{"formula": "As3P", "sg": "Cmcm", "xc": "r²SCAN", "mean interband ε″ (800–2500 nm)": 37}